Computed values

With PBE0-D3(BJ)//ωB97X-D3(BJ), we obtain for the gas-phase reaction e + Mo(C2H4)(CO)3 → CO⁺ + Mo(C2H4)(CO)2 + 2e (remark: not checked against measurements) a thermochemical threshold energy at 0 K of 16.02 eV.
Calculations on the gas-phase dissociative ionization e⁻ + YCl3(NCMe) → YCl3⁺ + MeCN + 2 e⁻ (NCMe: acetonitrile) with r2SCAN-D4//ωB97X-D3(BJ) (remark: not checked against measurements) yield a thermochemical threshold energy at 0 K of 11.67 eV.
Calculations on the gas-phase dissociative ionization e⁻ + HfCl3(OMe) → HfCl3⁺ + OCH3 + 2 e⁻ with r2SCAN-D4//ωB97X-D3(BJ) (remark: not checked against measurements) yield a thermochemical threshold energy at 0 K of 12.96 eV.
With CCSD(T)//ωB97X-D3(BJ), we obtain for the gas-phase dissociative ionization e⁻ + NHSiMe3 → (CH3)3SiN + H⁺ + 2 e⁻ (parent molecule: trimethylsilylaminyl radical) (remark: not checked against measurements) a thermochemical threshold energy at 0 K of 17.68 eV.
Calculations on the gas-phase dissociative ionization e⁻ + SnCl2(OEt) → SnCl(OEt)⁺ + Cl + 2 e⁻ with B2GP-PLYP-D3(BJ)//ωB97X-D3(BJ) (remark: not checked against measurements) yield a thermochemical threshold energy at 0 K of 11.00 eV.
Calculations on the gas-phase dissociative electron attachment e⁻ + SnMe3(SMe) → SnMe2(SMe)⁻ + CH3 with B2GP-PLYP-D3(BJ)//ωB97X-D3(BJ) (remark: not checked against measurements) yield a thermochemical threshold energy at 0 K of 0.79 eV.
With r2SCAN-D4//ωB97X-D3(BJ), we obtain for the capture of a free electron by vapor-phase Ru(CO)4(PH3) with dissociation to Ru(CO)3(PH3)⁻ + CO (remark: not checked against measurements) a thermochemical threshold energy at 0 K of -0.10 eV.
Calculations on the gas-phase dissociative ionization e⁻ + PhPO3H2 → C6H6O3P⁺ (SMILES [O]P(=O)(O)c1ccccc1) + H + 2 e⁻ (parent molecule: phenylphosphonic acid) with ωB97M-V//ωB97X-D3(BJ) (remark: not checked against measurements; a ground state's spin is unsure) yield a thermochemical threshold energy at 0 K of 14.36 eV.